Simulation summary

HgGa4Sb4Se in Cm, #8, substitutional S impurity at the Sb site (site 4 of 4), site fraction 1/12 | DFT (LDA) (remark: doubtful: it includes the strain energy of another functional's geometry) | energy of substitution 0.1 eV
NiCl2 in P63mc, sheet, 3 layers | rVV10 | magnetization M 0.7 Bohr magnetons per atom
Ag2ZnSnS3Te in P1, #1, substitutional Se impurity at the Te site, site fraction 1/4 | DFT-HSE06 | calculated widest DOS gap near the Fermi level EF 0.920 eV | calculated energy gap between occupied and unoccupied states 0.920 eV
MgZn5SSe5 in Pm, #6 | WC (remark: doubtful: it includes the strain energy of another functional's geometry) | ΔHf -0.8 eV per atom
VRh in P4/mmm, Hf substituting for V, 1 in 16 | SevenNet-l3i5 (machine-learned potential) | energy of substitution -1.0 eV
TiMoSe4 (titanium molybdenum selenide) in C2/m, #12 | HSE06+D3(BJ) (remark: doubtful: it includes the strain energy of another functional's geometry) | ΔHf -0.8 eV per atom
In3Sn intermetallic in Pm-3m, #221, neutral interstitial C atom, 32-atom supercell | DFT (LDA) (remark: doubtful) | DOS within ~0.4 eV of EF 0.477 states/eV per atom
CsCdInP2 in C2/m | DFT-r2SCAN | V/N 31 A^3/atom
LiBC in P-6m2, #187 | DFT-HSE06 | V/N 8 A^3/atom
Zn4S3Te in Amm2 | DFT-PBEsol | calculated widest DOS gap near the Fermi level EF 0.649 eV | calculated energy gap between occupied and unoccupied states 0.649 eV
Hf3GaN2 in P63/mmc, C substituting for N, 1 in 16 | r²SCAN+SOC | DOS within ~0.4 eV of EF 0.361 states/eV per atom
TaZn2Al5 in C2/m, Ni substituting for Zn, 25% Ni | HSE12+SOC | DOS within ~0.4 eV of EF 0.252 states/eV per atom
Sc4AgCu intermetallic in P4/mmm, #123, substitutional Cd impurity at the Cu site, site fraction 1/4 | DFT-HSE06 | energy of substitution 0.0 eV
Sr3Mg4Au4 intermetallic in Immm, #71, neutral Mg antisite on the Au site (8-fold site), 33-atom supercell | r²SCAN+SOC | DOS within ~0.4 eV of EF 0.481 states/eV per atom
La4Al3FeC4N4 in I-42m, #121 | DFT-HSE06 | DOS within ~0.4 eV of EF 0.134 states/eV per atom | spin polarization P close to the Fermi level -51.25 % | largest local magnetic moment (spin contribution) 2.582 μ_B
Hf3Ti5Zn2 intermetallic in Amm2, #38 | DFT-PBEsol (remark: doubtful: it relaxed to a cell whose proportions differ from the given one's by over 8%) | DOS within ~0.4 eV of EF 1.154 states/eV per atom | ΔH_mix relative to Ti4Zn (I4/mmm) and Hf4Zn (I4/mmm) 19.60 meV atom⁻¹
Sn8Si7C in P1, Bi substituting for Si (site 7 of 7), 1 in 14 | DFT-r2SCAN | DOS within ~0.4 eV of EF 0.163 states/eV per atom
HfSn2S6, sheet | r²SCAN+rVV10 | E_vac − E_CBM 5.8 eV
Sc8ZrN6 in R-3, O substituting for N, 5.56% O | HSEsol (remark: doubtful: the average over energy may be far from the value at the Fermi level itself, and can even change the other way) | DOS within ~0.4 eV of EF 0.297 states/eV per atom
Sr3InO (strontium indium oxide) in P63/mmc, #194 | DFT-r2SCAN | lattice constant a 7.369 angstrom | unit cell dimension c 6.202 angstrom | calculated density 4.483 g/cc | mean nearest-neighbour (NN) spacing 2.781 angstrom | shortest interatomic distance 2.555 angstrom
LiLa2TaO6 (lithium lanthanum tantalum oxide) in R-3, #148, (11-20) surface plane, d_slab = 11.3 Å | DFT-HSE06 (remark: doubtful: the cells may differ in a second way, such as a distortion that only some of them made, so their differences needn't come from the stated change) | VBM depth below vacuum 7.4 eV
Al6PAs3Sb2 in P3m1, #156, neutral As vacancy (site 1 of 3), 48-atom host supercell, chemical potentials taken from the elemental phases | DFT-r2SCAN | formation energy E_f 4.2 eV
Nb2Pd9Bi intermetallic in P4/mmm, #123 | DFT-r2SCAN | lattice constant a 3.975 angstrom | unit cell dimension c 12.20 angstrom
Ti4Fe intermetallic in I4/m, #87, (100) surface plane, d_slab = 14.1 Å | DFT (LDA) | DOS within ~0.2 eV of EF 1.269 states/eV per atom
WCr, (001) film, about 13 Å thick ({110} on the underlying cubic axes), with V for the outermost Cr | DFT-r2SCAN | workfunction 5.0 eV
WTiC2 (tungsten titanium carbide) in Pmm2, #25, neutral C vacancy (next to 4 Ti and 2 W), 32-atom supercell | BEEF-vdW | DOS within ~0.4 eV of EF 0.735 states/eV per atom
Ni5Ga4Al intermetallic in P4/mmm, #123, (110) surface plane, d_slab = 8.2 Å | HSE12s | workfunction 4.8 eV
Pb8Sn2Se3S3Te4 in Amm2, #38 | DFT-r2SCAN | average distance from S to its 6 nearest neighbors 3.090 angstrom
Pt2Se3Te in P2/m, #10, free-standing 2D crystal, 2 ML | rVV10 | workfunction 5.1 eV
Ni3Te2Se4 in C2/m, #12, (010) surface plane, d_slab = 7.3 Å | r²SCAN+rVV10 | workfunction 5.2 eV
Ca3Pd2Sn3 intermetallic in C2/m, #12 | PET-OMAD-S (machine-learned potential) | V/N 24 A^3/atom
AuHS in Aem2, #39, free-standing 2D crystal, 3 ML | DFT-r2SCAN | VBM depth below vacuum 5.0 eV